Formula & Case & Functional & Remark & Mo-C distance in the transition state (breaking bond) [Å] & Magnitude of the transition state's imaginary frequency (rigid slab) [cm-1] & Net Bader charge on the adsorbate in the transition state [e] & Zero-point correction to the forward barrier [eV] \\
\hline
reaction MoH2Cp2* → MoH2(Cp)* + (Cp)* on Mo(321) precovered with 6.6 CO per nm² & lateral cell area: 1.67 nm² & rev-vdW-DF2 & the barrier may be too high, as the path starts above the reactants' lowest state & 2.73 & 72 & -1.16 & 0.00 \\